| formula | symmetry | case | theory | remark | result |
|---|---|---|---|---|---|
| a-HfO2 with a surface OH coverage of 6.7 per nm² | - | reaction HfCl4 → HfCl3* + Cl* at a full inhibitor layer of acetic acid (bound by AcOH + OH* → C2H3O2* + H2O; 6.7 per nm²), 1.19 nm² supercell, gas pressure 10 Pa | transition-state theory on optB88-vdW//r2SCAN+rVV10 | not checked against measurements; from a constrained structure, not a true saddle; one patch of a glass that a learned potential made; other bonds change too; the final products' energy is unknown; with estimated vibrations | log10 of the net rate per site in s⁻¹, ignoring competing reactions (150 °C) -40.8; log10 of the net rate per site in s⁻¹, ignoring competing reactions (250 °C) -31.2; log10 of the net rate per site in s⁻¹, ignoring competing reactions (350 °C) -26.3 |
| amorphous InGaZnO4 of low density (4.75 g/cm³) | - | Ga atom (bonded to 4 O at 1.78 to 1.97 Å), defect-free, quenched sample 1 | r2SCAN with semicore states | such values missed their lab check; a learned potential made the glass | quadrupole coupling C_Q of ⁷¹Ga 29.8 MHz |
| amorphous Al2O3 with 7.2 OH per nm² | - | C atom (bonded to 3 H and N; one of 2 alike) of intact adsorbed SiMe3(NMe2), coverage 0.90 per nm² | HSE06 ΔSCF on r2SCAN+rVV10 geometries | its lab check passed, but had no case like this; one small patch, and a learned potential made the glass; the surface is metastable, as it has a lower form | core-level C 1s binding energy (from the vacuum level of the adsorbate-free surface, calibrated to one measured line) 291.26 eV |
| gas-phase dissociation MoCl4(NMe2) → MoCl4 + NMe2 | - | - | ωB97M-V//ωB97X-D3(BJ) | not checked against measurements | bond dissociation energy at 0 K 1.64 eV |
| the gas-phase reaction PMe2(NCO) → PMe2 + NCO | - | - | a collision-limit estimate on CCSD(T)//PBE0-D3(BJ) | not checked against measurements | log10 of an upper bound on the high-pressure rate constant in s⁻¹ (200 °C) -22.7; log10 of an upper bound on the high-pressure rate constant in s⁻¹ (300 °C) -15.5; log10 of an upper bound on the high-pressure rate constant in s⁻¹ (400 °C) -10.4 |
| reaction SnCl2(OH)2⁺(g) → SnCl2(OH)(g) + OH⁺(g) | - | - | ωB97M-V//ωB97X-D3(BJ) | not checked against measurements | dissociation energy at 0 K 5.72 eV |
| HfO2 (monoclinic, P21/c) with an overall Sr cation-site occupancy of 6.25%, a compensating O-site vacancy fraction of 3.12% and dopants filling in sequence consecutive cation planes parallel to the polar phase's ac plane | - | fully relaxed Hf30Sr2O62 supercell | DFT-PBEsol | not checked against measurements | energy relative to the polar Pca21 phase -34.8 meV per formula unit |
| Ga2O3 | C2/m | β-gallia-type structure, axes b < c < a, β = 104°, in shear on (001) along [010], other stresses relaxed | DFT-r2SCAN | - | shear modulus (at small strain) 51 GPa |
| In-Ga-Zn oxide (amorphous, 2:1:1 metal atomic ratio) | - | O atom (neighbours Ga at 1.91 Å (which has 5 O), In at 2.05 Å (5 O), In at 2.25 Å (6 O), In at 2.36 Å (6 O)), defect-free, melt-quenched sample 3, broadened by 1 eV, energy scale aligned to the experimental peak of ZnO | r2SCAN with a full core hole | such values missed their lab check; a learned potential made the glass | onset of the O K-edge absorption (where the cross-section reaches 0.25 Mb) 531.37 eV; centroid of the O K-edge absorption (over 528 to 548 eV) 538.97 eV; peak energy of the O K-edge absorption (1st of 3 peaks) 534.7 eV; peak energy of the O K-edge absorption (2nd of 3 peaks) 539.9 eV; peak energy of the O K-edge absorption (3rd of 3 peaks) 547.2 eV |
| perovskite SrTiO3 with 1 Sr replaced by La and 1 Ti by Al in a supercell of 4 formula units | - | energetically most favorable arrangement found, (001) epilayer at +2% biaxial strain, P1 space group, pseudocubic frame with a ≤ b | DFT (LDA) | not checked against measurements; for one orientation of the dopants; its symmetry isn't settled | lattice constant a 3.902 Å; lattice constant b 3.902 Å; lattice constant c 3.776 Å; volume per formula unit 57.48 Å³; mean bond angle at the anions that join octahedra 168.8 degrees; largest deviation of a cell angle from 90° 0.1 degrees |
| MoSi2 | I4/mmm | Cu diffusion by exchange with a vacancy, Si-site substitutional–vacancy pair, vacancy also on the Si site | PBEsol on r2SCAN geometries | the same calculation in r2SCAN missed its lab check; may not be converged with the cell's size; a lower, disordered structure isn't counted | activation energy of diffusion at a fixed vacancy concentration 1.00 eV |
| reaction AsH3(g) → AsH2(g) + H(g) | - | - | PBE0-D3(BJ)//ωB97X-D3(BJ) | not checked against measurements | bond dissociation energy at 0 K 3.04 eV |
| Si(111) with singly terminated top-layer atoms (5.2 per nm² carrying Cl instead of H, any others keeping H) | - | recoil ejection of SiCl from the surface, entire SiCl fragment knocked perpendicularly away from the surface, initially held by 3 Si–Si bonds with its Si atom 2.07 Å lower than the highest atom, lateral cell area 1.15 nm², 0 K | HSE06 on r2SCAN geometries | the same calculation in r2SCAN missed its lab check on differences between elements' cohesive energies | frozen-atom removal energy (to take neutral SiCl far away with every atom frozen) 6.31 eV |
| a-In-Ga-Zn-O (In:Ga:Zn = 3:1:2) containing an O_i defect | - | charge -2, as an oxide ion, with O bonded to Ga at 1.83 Å, In at 2.14 Å, In at 2.25 Å | DFT-r2SCAN | a learned potential made the glass | highest harmonic wavenumber of the defect's atoms, with the host held 641 cm-1; Bader charge of that O -1.32 e |
| 2H-WS2 | P63/mmc | Li(i) | DD-RSH-CAM | a lower state may be missing; this method missed its lab check | highest stable charge 1 e; lowest stable charge 0.00 e |
| the gas-phase abstraction SiCl4 + SiH3 → SiCl3 + SiH3Cl | - | - | ωB97M-V//ωB97X-D3(BJ) | - | reaction enthalpy at 298 K 2.6 kJ/mol; Gibbs energy of reaction at 100 °C and 1 bar -5.8 kJ/mol; Gibbs energy of reaction at 200 °C and 1 bar -7.8 kJ/mol; Gibbs energy of reaction at 300 °C and 1 bar -9.8 kJ/mol; Gibbs energy of reaction at 400 °C and 1 bar -11.8 kJ/mol |